First-principles data

Formula; Space group; Case; Method; Remark; Result
AgInTe2; I-42m; +1% isotropic strain within the (110) plane; DFT (PBEsol); -; "E(ε) − E(0) 0.938 meV atom⁻¹; mean in-plane stress σ∥ (positive = tensile) 0.443 GPa"
Cu2InMg3; P4/mmm; -0.75% isotropic strain within the (001) plane; r2SCAN meta-GGA; doubtful: the k-mesh, or the interpolation on it, may be too coarse; "E(ε) − E(0) 0.713 meV atom⁻¹; mean in-plane stress σ∥ (positive = tensile) -0.983 GPa"
ScSeF; C2/m; +2.25% biaxial strain in the (001) plane; r²SCAN+D3(BJ); -; "E(ε) − E(0) 7.168 meV atom⁻¹; mean in-plane stress σ∥ (positive = tensile) 2.852 GPa"
Al2B2InN5; Imm2; -3% axial strain in the [001] direction; r2SCAN meta-GGA; -; "E(ε) − E(0) 8.964 meV atom⁻¹; uniaxial stress (tension positive) -10.06 GPa"